DFT results

formula, case, method, remark, shortest Cl-Hf bond length between adsorbate and surface [angstrom]
"atomic Cl adsorbed on aminated monoclinic HfO2(001), with 3.8 bridging NH2 and 3.8 bridging OH per nm²", coverage of 0.95 × 10¹⁴ cm⁻², r²SCAN+rVV10, "the surface is metastable, as it has a lower form", 2.60